Simulation summary

The (001) surface of CoCuTe4 (P21/c) (9.5 Å film) was studied in vdW-DF, where its work function φ equals 4.62 eV.
tetragonal NbP(110) surface (No. 109) (thickness t = 3.5 Å) was studied in RPBE, where its work function φ equals 3.96 eV.